Simulation summary

According to r²SCAN, ZnRuBaSb₂ in P4/nmm has a formation energy of -0.6 eV per atom.
At the r²SCAN level, CdK₄P₂ in R3̄m shows a formation energy of -0.5 eV per atom.
At the r²SCAN level, Ta₄CaC₅ in R3̄m shows a formation energy of -0.5 eV per atom.
At the r²SCAN level, HoLiSe₂ in R3̄m shows a formation energy of -2.0 eV per atom.
At the HSE06 level, LiBePO₄ (lithium beryllium phosphate) in Cc shows a formation energy of -2.6 eV per atom.
At the r²SCAN level, PtPdNi₄ in C2/m shows a formation energy of 0.0 eV per atom.
At the r²SCAN level, RuScGe in P6̄2m shows a formation energy of -0.8 eV per atom.
At the r²SCAN level, Ru₃MgLa₂ in P6₃/mmc (ISPIN = 1) shows a formation energy of -0.1 eV per atom.
At the r²SCAN+rVV10 level, NaTaO₄H₂ in Fdd2 shows a formation energy of -2.2 eV per atom.
At the r²SCAN+U level, Ni₃LiF₁₂ in P1 shows a formation energy of -1.8 eV per atom.
At the r²SCAN level, CaTh2Ti2N6 in I4/mmm shows a formation energy of -1.7 eV per atom.
According to r²SCAN+rVV10, Ga₄FeN₅ in C2 has a formation energy of -0.6 eV per atom.